When BiCuSe2 (P-3m1) is calculated with r2SCAN+rVV10, the D_calc is 7.44 g/cc, the decomposition energy ΔEd (compound minus competing phases) is 31 meV atom⁻¹ and the cohesive energy Ec is 3.32 eV/atom.
When Mg3Sn5O13 (P-1) is calculated with BEEF-vdW, the D_calc is 5.64 g/cc and the decomposition energy ΔEd (compound minus competing phases) is 45 meV atom⁻¹.
When Fe5Ge2As2 (P4_2/m) is calculated with r2SCAN, the D_calc is 7.46 g/cc, the cohesive energy Ec is 4.10 eV/atom and the total DOS at the Fermi energy is 0.465 per eV per atom.
When ZrZn3 (Pm-3m) is calculated with r2SCAN, the D_calc is 7.27 g/cc, the cohesive energy Ec is 2.81 eV/atom and the total DOS at the Fermi energy is 0.623 per eV per atom.